First-principles data

crystal  system  method  remark  result
amorphous Ga2O3  O atom (bonded to 3 Ga; 3.69 Å from the defect) at an O vacancy holding one H (charge -1; as H on metal; the missing O was bonded to 3 Ga; nearest metals Ga at 1.9 Å, Ga at 1.9 Å, Ga at 2.0 Å, Ga at 2.6 Å and Ga at 3.2 Å)  r2SCAN  such values missed their lab check; a learned potential made the glass; metals trap two of the electrons  ¹⁷O quadrupole coupling constant (C_Q) 4.86 MHz; quadrupolar asymmetry parameter ηQ 0.78
amorphous multicomponent oxide with In, Ga and Zn cations in a mole ratio of 2:3:1  O atom (bonded to 1 In, 1 Ga and 1 Zn at 1.86 to 2.10 Å), defect-free, melt-quenched sample 8  r²SCAN with semicore states  such values missed their lab check; a learned potential made the glass  ¹⁷O quadrupole coupling constant (C_Q) 4.63 MHz
amorphous multicomponent oxide with In, Ga and Zn cations in a mole ratio of 3:2:1  O atom (of a hydroxyl; neighbours Zn at 2.14 Å (which has 5 O), In at 2.18 Å (5 O), In at 2.36 Å (6 O), In at 2.50 Å (6 O); H at 0.978 Å; 0.98 Å from the defect) at interstitial H (charge +1; as a hydroxyl; nearest metals In at 2.3 Å, In at 2.5 Å, In at 2.6 Å, Zn at 2.7 Å and In at 2.8 Å)  HSE06 on r²SCAN geometries  such values missed their lab check; a learned potential made the glass  ¹⁷O quadrupole coupling constant (C_Q) -5.26 MHz; quadrupolar asymmetry parameter ηQ 0.24
amorphous InGaZnO4 of low density (5.53 g/cm³)  O atom (bonded to 2 Ga and 1 Zn; 3.62 Å from the defect) at interstitial H (charge +1; as a hydroxyl; nearest metals Ga at 2.3 Å, Zn at 2.4 Å, Zn at 2.5 Å, Zn at 2.5 Å and Ga at 2.9 Å)  r2SCAN  such values missed their lab check; a learned potential made the glass  ¹⁷O quadrupole coupling constant (C_Q) 5.15 MHz; quadrupolar asymmetry parameter ηQ 0.10
amorphous multicomponent oxide with In, Ga and Zn cations in a mole ratio of 2:1:3  O atom (bonded to 1 In, 1 Ga and 2 Zn at 1.85 to 2.33 Å), defect-free, melt-quenched sample 4  LAK on r²SCAN geometries  such values missed their lab check; a learned potential made the glass  ¹⁷O quadrupole coupling constant (C_Q) 2.04 MHz
amorphous In-Zn oxide (In:Zn = 1:3)  O atom (bonded to 4 Zn; 2.93 Å from the defect) at an O vacancy (charge 0; the missing O was bonded to 4 Zn; nearest metals Zn at 1.2 Å, Zn at 1.5 Å, Zn at 2.6 Å, Zn at 3.0 Å and Zn at 3.0 Å)  HSE06 on r²SCAN geometries  such values missed their lab check; a learned potential made the glass; it may ionize in a larger cell; includes a lasting rearrangement of the glass  ¹⁷O quadrupole coupling constant (C_Q) -2.57 MHz
amorphous In-Ga-Zn oxide (In:Ga:Zn = 2:1:2)  O atom (bonded to 2 In and 1 Zn; to 2 In, 1 Ga and 1 Zn without the defect; 2.26 Å from the defect) at an O vacancy (charge +2; the missing O was bonded to 3 In; nearest metals In at 2.3 Å, In at 2.4 Å, In at 2.5 Å, Zn at 3.2 Å and In at 3.4 Å)  r2SCAN  such values missed their lab check; a learned potential made the glass; includes a lasting rearrangement of the glass  ¹⁷O quadrupole coupling constant (C_Q) 5.69 MHz; quadrupolar asymmetry parameter ηQ 0.33
amorphous indium zinc oxide with an atomic In:Zn ratio of 5:1  O atom (bonded to 4 In at 2.09 to 2.49 Å) (the higher in coupling of 2 such), defect-free, melt-quenched sample 3  r²SCAN with semicore states  such values missed their lab check; a learned potential made the glass  ¹⁷O quadrupole coupling constant (C_Q) 1.64 MHz
amorphous In-Ga oxide (In:Ga = 1:5)  O atom (bonded to 3 Ga; 2.93 Å from the defect) at interstitial H (charge -1; as H on metal; nearest metals Ga at 1.5 Å, In at 2.5 Å, Ga at 2.8 Å, Ga at 2.9 Å and Ga at 3.2 Å)  HSE06 on r²SCAN geometries  such values missed their lab check; a learned potential made the glass; usually not the lowest form at this charge  ¹⁷O quadrupole coupling constant (C_Q) 4.31 MHz
amorphous In-Ga oxide (In:Ga = 3:1)  O atom (bonded to 4 In; 3.73 Å from the defect) at interstitial H (charge -1; as a hydroxyl; nearest metals Ga at 2.3 Å, In at 2.7 Å, In at 2.8 Å, In at 2.9 Å and In at 3.1 Å)  HSE06 on r²SCAN geometries  such values missed their lab check; a learned potential made the glass; metals trap two of the electrons, and in HSE06 such forms are almost never as stable as charge +1; includes a lasting rearrangement of the glass  ¹⁷O quadrupole coupling constant (C_Q) 1.52 MHz
amorphous In-Ga-Zn oxide (In:Ga:Zn = 1:4:1)  O atom (bonded to 1 In and 2 Ga; 2.66 Å from the defect) at an O vacancy (charge +2; the missing O was bonded to 1 In, 1 Ga and 1 Zn; nearest metals Ga at 2.4 Å, Zn at 2.6 Å, In at 2.6 Å, Ga at 2.8 Å and Ga at 2.9 Å)  LAK on r²SCAN geometries  such values missed their lab check; a learned potential made the glass  ¹⁷O quadrupole coupling constant (C_Q) 4.95 MHz
amorphous Ga-Zn oxide (Ga:Zn = 2:1)  O atom (bonded to 2 Ga and 1 Zn; to 2 Ga without the defect; 3.61 Å from the defect) at an O vacancy holding two H (charge +2; as one H on metal and a hydroxyl; the missing O was bonded to 2 Ga and 1 Zn; nearest metals Ga at 1.8 Å, Ga at 1.9 Å, Zn at 3.2 Å, Ga at 3.4 Å and Ga at 3.5 Å)  HSE06 on r²SCAN geometries  such values missed their lab check; a learned potential made the glass  ¹⁷O quadrupole coupling constant (C_Q) 6.49 MHz
amorphous multicomponent oxide with In, Ga and Zn cations in a mole ratio of 5:1:3  O atom (neighbours Ga at 1.84 Å (which has 4 O), Zn at 1.94 Å (4 O), Zn at 2.20 Å (5 O), Zn at 2.40 Å (5 O); 3.26 Å from the defect) at an O vacancy (charge +2; the missing O was bonded to 2 In and 2 Zn; nearest metals Zn at 2.4 Å, In at 2.6 Å, Zn at 2.6 Å, In at 2.7 Å and In at 3.3 Å)  HSE06 on r²SCAN geometries  such values missed their lab check; a learned potential made the glass; includes a lasting rearrangement of the glass  ¹⁷O quadrupole coupling constant (C_Q) 3.18 MHz; quadrupolar asymmetry parameter ηQ 0.64
amorphous indium zinc oxide with an atomic In:Zn ratio of 2:1  O atom (bonded to 4 In; 2.88 Å from the defect) at interstitial H (charge -1; as H on metal; nearest metals Zn at 1.9 Å, In at 2.0 Å, Zn at 2.1 Å, Zn at 2.8 Å and In at 3.3 Å)  r2SCAN  such values missed their lab check; a learned potential made the glass; usually not the lowest form at this charge  ¹⁷O quadrupole coupling constant (C_Q) 2.53 MHz; quadrupolar asymmetry parameter ηQ 0.47
amorphous indium gallium oxide with an atomic In:Ga ratio of 1:1  O atom (bonded to 2 In and 1 Ga; 2.71 Å from the defect) at interstitial H (charge -1; as H on metal; nearest metals Ga at 1.5 Å, Ga at 2.6 Å, Ga at 2.9 Å, In at 2.9 Å and Ga at 3.0 Å)  HSE06 on r²SCAN geometries  such values missed their lab check; a learned potential made the glass; usually not the lowest form at this charge; includes a lasting rearrangement of the glass  ¹⁷O quadrupole coupling constant (C_Q) 7.07 MHz
amorphous multicomponent oxide with In, Ga and Zn cations in a mole ratio of 1:1:2  O atom (neighbours Zn at 1.88 Å (which has 3 O), Zn at 1.88 Å (3 O), Zn at 1.99 Å (3 O), In at 2.28 Å (5 O); 2.93 Å from the defect) at an O vacancy holding one H (charge +1; as H on metal; the missing O was bonded to 1 Ga and 2 Zn; nearest metals Ga at 1.9 Å, Zn at 1.9 Å, Zn at 2.5 Å, Ga at 3.3 Å and Zn at 3.4 Å)  r2SCAN  such values missed their lab check; a learned potential made the glass  ¹⁷O quadrupole coupling constant (C_Q) -1.92 MHz; quadrupolar asymmetry parameter ηQ 0.52